Calculated properties

[PET-OMat-S (machine-learned potential)] SiWCN in P3m1: lowest optical phonon at the zone centre (negative if imaginary) = 148.5 cm⁻¹